First-principles data

V_O+F near the SiO2/relaxed Si0.5Ge0.5(001) interface, distance from interface 1 into the amorphous SiO2: 0.0 Å; HSE06 (remark: one site in one model; a metastable level; its depth differs with its charge; this method missed its lab check); thermodynamic charge transition level ε(+1/0) referenced to the Si0.5Ge0.5 valence band maximum 0.52 eV; thermodynamic charge transition level ε(0/-1) referenced to the Si0.5Ge0.5 valence band maximum 0.49 eV
near-interface Si vacancy in a pseudomorphic Si0.5Ge0.5/Si(001) heterostructure, z = 2.1 Å into Si0.5Ge0.5, with z = 0 at interface 1, site surrounded by 1 Ge and 3 Si nearest neighbours; r2SCAN (remark: one site in one model; the same calculation in HSE06 missed its lab check); thermodynamic charge transition level ε(0/-1) referenced to the Si0.5Ge0.5 valence band maximum 0.15 eV